DFT results

Calculations on KTl₂AuO₂ (Pnnm) with rev-vdW-DF2 yield a vacuum-level shift from one side of a freestanding layer to the other of 0.00 eV.
With r²SCAN+rVV10, we obtain for Be₂(BH₄)F₃ (P2₁/c) a vacuum-level shift from one side of a freestanding layer to the other of 0.00 eV.
With r²SCAN+D3, we obtain for α-titanium nitride iodide (Pmmn) a vacuum-level shift from one side of a freestanding layer to the other of 0.00 eV.
Calculations on Ag(NH₃)Br (P2₁/m) with r²SCAN+rVV10 yield a vacuum-level shift from one side of a freestanding layer to the other of 0.00 eV.
Calculations on I-copper(I) tetrathiomolybdate with r²SCAN+rVV10 yield a vacuum-level shift from one side of a freestanding layer to the other of 0.00 eV.
With r²SCAN+D4, we obtain for LaOI (P4/nmm) a vacuum-level shift from one side of a freestanding layer to the other of 0.00 eV.
Calculations on Li(NH₃)Br (P2₁/m) with r²SCAN+rVV10 yield a vacuum-level shift from one side of a freestanding layer to the other of 0.00 eV.
Calculations on AlSbO₃ (R3̄) with r²SCAN+D4 yield a vacuum-level shift from one side of a freestanding layer to the other of 0.00 eV.